BiU3O4 in P4/mmm / r2SCAN+U / sizes of spin moments (with spin-orbit coupling, Bi): 0.14 μB / net spin moment (with spin-orbit coupling): 7.04 μB per formula unit
ZrTi2Au6 in C2/m, #12 / r2SCAN meta-GGA / sizes of spin moments (with spin-orbit coupling, Ti): 0.68 μB
Ba2Bi2CuZnF14 in C2/c, #15 / r2SCAN+U / sizes of spin moments (with spin-orbit coupling, Cu): 0.80 μB / net spin moment (with spin-orbit coupling): 1.00 μB per formula unit
Os2OF8 in C2/m / r2SCAN+rVV10 / sizes of spin moments (with spin-orbit coupling, Os): 0.97 μB
Eu2SnS4 in Pbam, #55 / r2SCAN+rVV10 / sizes of spin moments (with spin-orbit coupling, Eu): 6.63 μB
Ba3FeSb2O6 in C2/m, #12 / r2SCAN+U / sizes of spin moments (with spin-orbit coupling, Fe): 3.40 μB
Ca2CePuN4 in P2/m / r2SCAN meta-GGA / sizes of spin moments (with spin-orbit coupling, Pu): 3.46 μB / net spin moment (with spin-orbit coupling): 3.84 μB per formula unit
Hf2NbMn in P4/mmm, #123 / r2SCAN meta-GGA / sizes of spin moments (with spin-orbit coupling, Hf): 0.20 μB / sizes of spin moments (with spin-orbit coupling, Mn): 3.68 μB
EuIrIn4 in Pmma / r2SCAN meta-GGA / sizes of spin moments (with spin-orbit coupling, Eu): 6.78 μB
Ce2Re3Si5 in P4/mnc, #128 / r2SCAN meta-GGA / sizes of spin moments (with spin-orbit coupling, Ce): 0.28 μB
U2RuC2 in I4/mmm, #139 / r2SCAN meta-GGA / sizes of spin moments (with spin-orbit coupling, U): 0.76 μB
Y2FePt9 in P4/mmm, #123 / r2SCAN meta-GGA / sizes of spin moments (with spin-orbit coupling, Fe): 3.62 μB / net spin moment (with spin-orbit coupling): 5.01 μB per formula unit
VAu7 in Fm-3m, #225 / r2SCAN meta-GGA / sizes of spin moments (with spin-orbit coupling, V): 2.60 μB / net spin moment (with spin-orbit coupling): 3.15 μB per formula unit
Tl2Cr2TeS6 in C2/m, #12 / r2SCAN meta-GGA / sizes of spin moments (with spin-orbit coupling, Cr): 2.79 μB / net spin moment (with spin-orbit coupling): 5.99 μB per formula unit
Ba2ZnPtO6 in Fm-3m, #225 / r2SCAN meta-GGA / sizes of spin moments (with spin-orbit coupling, Pt): 0.48 μB / sizes of spin moments (with spin-orbit coupling, O): 0.16 μB / net spin moment (with spin-orbit coupling): 1.68 μB per formula unit
RbCmO2 in R-3m, #166 / r2SCAN meta-GGA / sizes of spin moments (with spin-orbit coupling, Cm): 6.23 μB